Computed values

[r²SCAN+rVV10] perovskite-type SrTiO3 in which bismuth replaces 1 of the strontium atoms and scandium replaces 1 of the titanium atoms in 8 formula units, one quasi-random cell, stress-free, space group R3, pseudocubic axes a ≤ b ≤ c (remark: not checked against measurements; omits the quantum motion that keeps real SrTiO3 non-polar; includes local shifts around the defects): average polar shift of Ti in the a direction = 0.082 Å, average polar displacement of Ti along b = 0.082 Å, mean Ti polar displacement along the c axis = 0.082 Å
[PBEsol] Ce-doped rutile TiO2 (1 Ce replacing Ti in 16 formula units), stress-free, space group Cm, the ideal rutile cell's axes a ≤ b (remark: not checked against measurements; the rutile cell can't hold a distortion that may lower it; functionals disagree on how polar it is; its symmetry isn't settled; undoped rutile TiO2 comes out much too soft; includes local shifts around the defects): average polar shift of Ti in the a direction = 0.000 Å, average polar displacement of Ti along b = 0.000 Å, mean Ti polar displacement along the c axis = 0.087 Å
[PBEsol] perovskite-type SrTiO3 in which sodium replaces 2 of the strontium atoms and niobium replaces 2 of the titanium atoms in 8 formula units, one special quasirandom structure, stress-free, space group P1, pseudo-cubic axes ordered a ≤ b ≤ c (remark: not checked against measurements; functionals give different space groups; omits the quantum motion that keeps real SrTiO3 non-polar; includes local shifts around the defects): average polar shift of Ti in the a direction = 0.052 Å, average polar displacement of Ti along b = 0.099 Å, mean Ti polar displacement along the c axis = 0.070 Å
[r²SCAN+rVV10] Al-doped BaTiO3 perovskite with 1 Al on Ti sites and 1 interstitial hydrogen per 8 f.u., zero-stress geometry in P1, lowest-energy atomic arrangement found, axes chosen so that apc ≤ bpc ≤ cpc (remark: not checked against measurements; includes local shifts around the defects): average polar shift of Ti in the a direction = 0.004 Å, average polar displacement of Ti along b = 0.106 Å, mean Ti polar displacement along the c axis = 0.139 Å